Computed values

PET-OMat-S (machine-learned potential) gives tetragonal CaFeAgSi<sub>2</sub> (I-4m2, tetragonal) (remark: not the ground state) an arithmetic mean of the Voigt and Reuss shear moduli of 46.52 GPa, a Young's modulus E in the Hill approximation of 118.3 GPa, an elastic stiffness c11 of 139.8 GPa, an elastic stiffness c12 of 46.37 GPa, an elastic stiffness c13 of 64.78 GPa and an elastic stiffness c33 of 148.9 GPa.

PET-OMat-S (machine-learned potential) gives cubic Ni<sub>2</sub>In (Fd-3m, cubic) an arithmetic mean of the Voigt and Reuss shear moduli of 37.11 GPa, a Young's modulus E in the Hill approximation of 101.9 GPa, an E − E(P63/mmc) of -21.07 meV/atom, a Voigt-Reuss-Hill Poisson ratio ν<sub>VRH</sub> of 0.372, a polycrystalline P-wave velocity of 4.461 km s⁻¹ and an aggregate shear-wave velocity V<sub>S</sub> of 2.010 km s⁻¹.

SevenNet-l3i5 (machine-learned potential) gives tetragonal Ba<sub>2</sub>IrO<sub>4</sub> (I4/mmm, tetragonal) (on the lattice of Sr2IrO4) an arithmetic mean of the Voigt and Reuss shear moduli of 52.53 GPa, a Young's modulus E in the Hill approximation of 144.1 GPa, an elastic stiffness c11 of 304.9 GPa, an elastic stiffness c12 of 109.8 GPa, an elastic stiffness c13 of 124.9 GPa and an elastic stiffness c33 of 362.2 GPa.

MACE-MPA-0 (machine-learned potential) gives CoNi2Sn8 (P-1) an arithmetic mean of the Voigt and Reuss shear moduli of 17.93 GPa, a Young's modulus E in the Hill approximation of 49.70 GPa, a Voigt-Reuss-Hill Poisson ratio ν<sub>VRH</sub> of 0.386, a polycrystalline P-wave velocity of 3.542 km s⁻¹, an aggregate shear-wave velocity V<sub>S</sub> of 1.528 km s⁻¹ and a Debye temperature (elastic) of 183.1 K.